TlTbSe₂ (space group #166) by r²SCAN+rVV10 and r²SCAN -> strongest infrared line 126 cm-1, strongest infrared line's intensity 667 km/mol, total infrared intensity 1007 km/mol, highest polar longitudinal frequency 199 cm-1
Cs2CuBr4 (space group Pnma) by r²SCAN+rVV10 and HSE06 -> strongest infrared line 236 cm-1, strongest infrared line's intensity 121 km/mol, total infrared intensity 393 km/mol, highest polar longitudinal frequency 251 cm-1
Li₂SeO₄·H₂O (space group #4) by DFT (r2SCAN) -> strongest infrared line 3485 cm-1, strongest infrared line's intensity 530 km/mol, total infrared intensity 4789 km/mol, highest polar longitudinal frequency 3654 cm-1
Ba₃PtAl₁₀O₂₀ (space group #12) by DFT (r2SCAN) -> strongest infrared line 642 cm-1, strongest infrared line's intensity 1803 km/mol, total infrared intensity 22615 km/mol, highest polar longitudinal frequency 986 cm-1
YSb3S6 (space group P21/m) by r²SCAN+rVV10 and r²SCAN -> strongest infrared line 179 cm-1, strongest infrared line's intensity 1414 km/mol, total infrared intensity 6022 km/mol, highest polar longitudinal frequency 361 cm-1
Be₂SnGeAs₄ (space group #82) by DFT (r2SCAN) -> strongest infrared line 497 cm-1, strongest infrared line's intensity 525 km/mol, total infrared intensity 1553 km/mol, highest polar longitudinal frequency 546 cm-1
CaFe₂Sb₂(PO₄)₆ (space group #148) by r²SCAN+U and HSE06 -> strongest infrared line 997 cm-1, strongest infrared line's intensity 6859 km/mol, total infrared intensity 32036 km/mol, highest polar longitudinal frequency 1300 cm-1
La₃VO₅(OH)₃ (space group #11) by r²SCAN+U and HSE06 -> strongest infrared line 492 cm-1, strongest infrared line's intensity 1350 km/mol, total infrared intensity 10498 km/mol, highest polar longitudinal frequency 3767 cm-1
K₃NaFeCl₆ (space group #15) by r²SCAN+U+rVV10 and HSE06 -> strongest infrared line 191 cm-1, strongest infrared line's intensity 288 km/mol, total infrared intensity 1337 km/mol, highest polar longitudinal frequency 266 cm-1
Rb₂(H₃PO₄)(SeO₄) (space group #7) by DFT (r2SCAN) -> strongest infrared line 2408 cm-1, strongest infrared line's intensity 5895 km/mol, total infrared intensity 19020 km/mol, highest polar longitudinal frequency 2778 cm-1
AgIn₂F₇ (space group #166) by DFT (r2SCAN) -> strongest infrared line 151 cm-1, strongest infrared line's intensity 566 km/mol, total infrared intensity 2310 km/mol, highest polar longitudinal frequency 619 cm-1
gamma-palladium(II) chloride by r²SCAN+rVV10 and r²SCAN -> strongest infrared line 335 cm-1, strongest infrared line's intensity 69.9 km/mol, total infrared intensity 123 km/mol, highest polar longitudinal frequency 346 cm-1